When Ta on C's site in 3C-SiC in F-43m (charge +1, Ta relaxed off the site) is calculated with HSE06 (partly with r2SCAN force constants) + T-matrix (remark: not checked against measurements; the defect's scattering is probably a little low; a weak resonance can come from the cell's size; from a small supercell, whose images affect the defect strongly), the resonant phonon-scattering frequency is 3.6 THz.